First-principles data

Formula  System  Method  Remark  Result
substitutional nitrogen (N_O) near the interface in an amorphous HfO2-on-InGaZn4O7 stack, both layers amorphous  distance from interface 1 into the amorphous InGaZn4O7: 2.7 Å  TASK  one site in one model; the same calculation in HSE06 missed its lab check  ε(0/-1) − E_VBM, a-InGaZn4O7 1.13 eV
Al replacing Zn, plus added H, near the interface of an amorphous Al2O3 layer on amorphous InGaZn4O7  distance from interface 1 into the amorphous InGaZn4O7: 0.1 Å  TASK  one site in one model; a metastable level in HSE06; the glass itself may hold the carrier; the passivant doesn't stay bonded at the defect; the same calculation in HSE06 missed its lab check  ε(+1/0) − E_VBM, a-InGaZn4O7 0.41 eV